DFT-PBEsol gives the tetragonal Cd$_2$SnSiP$_4$ (100) surface (I$\bar{4}$) (film thickness 5.8 Å) an electron affinity of 3.89 eV. DFT (r2SCAN) predicts that the orthorhombic Ti$_2$Mo$_2$CN (010) surface (Imm2) (film thickness 4.2 Å) has a surface energy of 2.00 J/m².